Simulation summary

polar orthorhombic Hf0.5Zr0.5O2 (space group 29) with cation-site Sc at 12.5% and compensating O vacancies on 3.12% of the O sublattice, clamped to the polar phase's (001) plane at -2% biaxial strain, in its own lowest orientation, one quasi-random Hf14Zr14Sc4O62 cell by r²SCAN+rVV10 (remark: not checked against measurements; the polar phase is strongly distorted) -> relative energy (polar Pca2_1 film = 0) -24.4 meV per formula unit